First-principles data

1. Zr/Ir(111) (single adatom, B step, triangular microfacet): r2SCAN+rVV10 distance to the closest Ir atom at the foot of the step 2.59 Å, Bader atomic charge at the step foot 1.63 e, magnitude of the Hirshfeld spin moment at the step's foot 0.00 μ_B